First-principles data

crystal, space group, functional, result
Ni3InAl2, P4/mmm, PET-OMat-S (machine-learned potential), volume 13.2 Å³ per atom
RaSrSe2, R-3m, SOGGA, bulk modulus 41 GPa